First-principles data

Q: What does HSE06 give for S1 Sn7 Te6 (space group R$\bar{3}$m) (remark: doubtful: the gap is so narrow that the bands may be crossed or inverted)?
A: The computed smallest valence-to-conduction band gap at the same k-point is 0.155 eV.